{"formula": "C4F6", "sg": "R-3m", "case": "(0001) in-plane biaxial strain of +3%", "xc": "r2SCAN+D3(BJ)", "lowest optical phonon at the zone centre (negative if imaginary) [cm⁻¹]": -38.97}
{"formula": "Ti2Si5C7", "sg": "R3m", "case": "(0001) in-plane biaxial strain of -2.25%", "xc": "HSE06", "calculated smallest direct gap [eV]": 1.767}